Simulation summary

1. Nb2Co3Si Laves phase: DFT (r2SCAN) volumetric mass density 8.60 g/cm³, energy above the lowest-energy combination of other phases 33 meV/atom, cohesive energy E_c 5.64 eV/atom, D(E_F) 1.01 per eV per atom
2. Mn2B6O11 in P4bm: r2SCAN+U volumetric mass density 3.72 g/cm³, energy above the lowest-energy combination of other phases 132 meV/atom
3. MnRhPdSn in F-43m: DFT (r2SCAN) maximum atomic magnetic moment μ_max 4.12 Bohr magnetons, μ_0M 0.84 T, magnitude of the spin polarisation of the Fermi-level density of states 27 %, energy of the lowest non-ferromagnetic order relative to the ferromagnetic state 7 meV per magnetic atom
4. Ba2SrCoO4 in C2/c: r2SCAN+U (remark: the magnetic order is undecided) net spin moment 0.38 μ_B/atom
5. Hg3BeTe4 in P-43m: hybrid DFT (HSE06) computed band gap E_g 0.88 eV
6. CrB-type nickel monoboride: DFT (PBE) net spin moment 0.00 μ_B/atom
7. BaMgSbF in P4/nmm, start: HSE06: derived from G0W0 from HSE06 ΔE_g (G₀W₀ − HSE06) 0.56 eV
8. PbMgTi2O6 in R-3: DFT (r2SCAN) net spin moment 0.00 μ_B/atom
9. ThB2C2 in P4/mbm: DFT (r2SCAN) volume per atom 11.1 A^3/atom
10. foordite tin niobate: DFT (r2SCAN) volumetric mass density 5.67 g/cm³, energy above the lowest-energy combination of other phases -29 meV/atom, cohesive energy E_c 6.27 eV/atom
11. Eu2ZnH4I2 in C2: DFT (r2SCAN) (remark: the magnetic order is undecided) net spin moment 1.56 μ_B/atom
12. Cs3HoO3 in C2/m: DFT (r2SCAN) volume per atom 26.8 A^3/atom
13. lithium hexafluoroferrate in R-3: r2SCAN+U computed band gap E_g 3.83 eV
14. cupric oxide in Cccm: DFT (PBEsol) volumetric mass density 6.83 g/cm³, D(E_F) 0.51 per eV per atom; vs measured: CuO (tenorite, C2/c): density = 6.4 g/cm³
15. Mn4Fe3ZnC2 in P4/mmm: DFT (r2SCAN) maximum atomic magnetic moment μ_max 3.13 Bohr magnetons, μ_0M 2.03 T, magnitude of the spin polarisation of the Fermi-level density of states 19 %, energy of the lowest non-ferromagnetic order relative to the ferromagnetic state 15 meV per magnetic atom
16. Sc2RhIr4AlB2 in P2/m: DFT (r2SCAN) volumetric mass density 12.68 g/cm³, energy above the lowest-energy combination of other phases -1 meV/atom, cohesive energy E_c 6.80 eV/atom, D(E_F) 0.12 per eV per atom